Computed values

We ran DFT (r2SCAN) on the recoil ejection of HfF from the surface of hydroxylated monoclinic HfO2(-111) surface (terminal OH 2.3 nm⁻², bridging OH 2.3 nm⁻²) after OH-to-F substitution of 3.1 nm⁻² (outward kick normal to the surface on all of HfF including shared ligands, 6 Hf-O and 1 F-Hf bonds to the surface, Hf 2.66 Å below the highest atom, A = 1.31 nm², T = 0 K) and found that its pre-kick mean Hf-O bond length to the surface is 2.15 Å, its fluorine–hafnium bond length to the surface before the kick is 2.18 Å, its d_Hf–F (intragroup, before kick) is 2.04 Å, its summed Bader atomic charges of the moiety before the momentum kick is 1.91 e, its QTAIM charge of the kicked Hf atom prior to the kick is 2.65 e and its avg. Bader charge (bonded Hf neighbors, pre-kick) is 2.70 e.